Task: estimate the r2SCAN result for V2WIr3 (P4/mmm, No. 123).
Answer: V–Ir nearest-neighbor distance 2.66 Å and smallest tungsten–tungsten separation d_min 2.75 Å

Q: What does r2SCAN give for La2YZrP4 (P2/m, No. 10)?
A: The Zr–P nearest-neighbor distance is 2.74 Å, the Y–P nearest-neighbor distance is 2.82 Å and the La–P nearest-neighbor distance is 2.93 Å.

Task: estimate the r2SCAN+rVV10 result for SnS (P212121, No. 19).
Answer: Sn–S nearest-neighbor distance 2.59 Å

Q: What does r2SCAN give for Sc6Se2S (P21/c, No. 14)?
A: The Sc–S nearest-neighbor distance is 2.52 Å and the Sc–Se nearest-neighbor distance is 2.69 Å.